| Crystal | Space group | System | Functional | Remark | Result |
|---|---|---|---|---|---|
| Ga3AlN3P | P3m1 | +0.75% biaxial strain in the (0001) plane | PBE+D3(BJ) | - | density of states N(E) averaged over approximately E<sub>F</sub> ± 0.2 eV 0.059 states/eV per atom |
| Cd5S4Se | Immm | - | MACE-MPA-0 (machine-learned potential) | - | heat of formation -0.5 eV atom⁻¹ |
| Lu<sub>2</sub>IrNi | Fm-3m | - | revPBE | - | density of states N(E) averaged over approximately E<sub>F</sub> ± 0.2 eV 0.490 states/eV per atom; mean carrier speed at the Fermi energy 6.383 10⁵ m/s |
| TiRu<sub>2</sub>IrO<sub>8</sub> | P2/m | uniaxially strained by +1.6% along [100] | vdW-DF2 | - | V/N 11 Å³/atom |
| MgCdSe<sub>2</sub> | I-42d | - | PBEsol+D3 | - | V/N 26 Å³/atom |
| NiAg<sub>2</sub>Al<sub>3</sub> | P4/mmm | - | DFT (PBEsol) | - | density of states N(E) averaged over approximately E<sub>F</sub> ± 0.2 eV 0.238 states/eV per atom |
| TlGaTe<sub>2</sub> (thallium gallium telluride) | - | 2D sheet, uniaxial strain ε<sub>yy</sub> = +0.75%, y in-plane and ⊥ shortest lattice vector | PET-OMat-S+D3(BJ) (machine-learned potential) | - | energy relative to the unstrained structure 0.282 meV atom⁻¹; in-plane uniaxial stress (+ tensile, − compressive) 0.303 N/m |
| In<sub>3</sub>Ga<sub>2</sub>AlN<sub>6</sub> | P3m1 | - | GFN1-xTB (tight binding) | - | elastic modulus C<sub>44</sub> 28.94 GPa |
| Pb2FeBiO6 | Fm-3m | at 2.5 GPa | DFT (PBEsol) | not the ground state | density of states N(E) averaged over approximately E<sub>F</sub> ± 0.2 eV 0.220 states/eV per atom; degree of spin polarisation around E<sub>F</sub> -78.44 %; largest local magnetic moment (spin contribution) 2.315 Bohr magnetons |
| WSSe | P-3m1 | - | vdW-DF-cx | - | V/N 19 Å³/atom |
| Cd<sub>3</sub>H<sub>4</sub>O<sub>5</sub> | P-3m1 | - | PBEsol+D3 | - | bulk modulus B<sub>0</sub> 80 GPa |
| GaAl<sub>2</sub>P<sub>2</sub>As | Imm2 | - | PET-OMat-S (machine-learned potential) | - | shear modulus (VRH average) 44.56 GPa; Young's modulus (Voigt–Reuss–Hill average) 111.4 GPa; Hill-averaged Poisson ratio 0.250; empirically predicted hardness H<sub>V</sub> 6.729 GPa; longitudinal sound speed in the polycrystalline material 6.350 km/s; S-wave velocity of the polycrystalline material 3.664 km/s |